| Compound | Case | Functional | Remark | Surface stress along the cell's 5.12 Å edge (positive if tensile) [N/m] | Surface stress perpendicular to the cell's 5.12 Å edge (positive if tensile) [N/m] | Magnitude of the shear surface stress along the cell's 5.12 Å edge [N/m] |
|---|---|---|---|---|---|---|
| a free-standing (010) film of 6 cation layers cut from antipolar orthorhombic (Pbca) HfO2 | indexed on a 10.0 × 5.2 × 5.0 Å cell, at +1.5% biaxial strain, bare | r2SCAN+rVV10 | not checked against measurements; it may have no barrier to the lower form; only metastable | -5.13 | -3.51 | 1.45 |